Simulation summary

In the lab, As4O6 (Fd-3m) shows a band gap of 4.0 eV (senarmontite type). With DFT-HSE06, we obtain for arsenolite (As4O6) a calculated minimum direct band gap of 5.45 eV and a calculated Eg (with SOC) of 5.37 eV.
Calculations on C3H3O3N7 in P-1 with r2SCAN+rVV10 yield a ΔEf of 0.03 eV atom⁻¹.
Calculations on ErIn(BO3)2 in R-3, #148 with DFT-r2SCAN yield a rigidity modulus of 71 GPa and a Young's modulus (Y) of 186 GPa.
Calculations on Cu(i) in Sc4In2O9 in P-3c1, #165 with DFT-r2SCAN (remark: may include the filling of a band, with the framework broken) yield an Eb of one added Cu atom of -4.48 eV.
With DFT-r2SCAN, we obtain for Ag16Cu8PtO4(PO4)7 in P1, #1 (remark: the magnetic order is undecided) a magnetization M of 0.02 μ_B/atom.
Calculations on ordered Ga0.5Al0.5N in P3m1, #156 with G0W0 from r2SCAN yield a calculated fundamental band gap from G₀W₀ of 4.74 eV.
With rev-vdW-DF2, we obtain for ScAsTe in Pnma a volume per atom of 22.2 Å³ per atom.
With r2SCAN+U, we obtain for Ra7Ca2Mn3V2O20 in R-3m, #166 an O vacancy formation energy E_vac at the surface of 4.94 eV.